Calculations on the product complex for the gas-phase ligand-exchange reaction RuF₅ + Al(C₂H₅)₃ → Ru(C₂H₅)F₄ + Al(C₂H₅)₂F (spin quartet) with ωB97X-V yield a r(F-Al) for the shorter additional inter-reactant bond of 1.81 angstrom, a F-Al Mayer bond index for the shorter of the additional bonds between the reactant fragments of 0.60, a d(F–Al) of the longer extra bond linking the two reactants of 1.85 angstrom, a Mayer bond order of the longer additional F-Al bond between the two reactants of 0.55, a sum of Hirshfeld charges on the atoms of the first reactant of -0.52 e and a N_α − N_β on the first reactant fragment of 2.06.